Simulation summary

compound	space group	system	functional	Ni-site substitutional solution enthalpy of Co [eV]	solution energy of Co on the Ni site at saturation [eV]	volume change per Co atom substituting for Ni [Å^3]
BaNi2Cu3	Cmcm	dilute Co solute	DFT-r2SCAN	0.41	0.47	2.2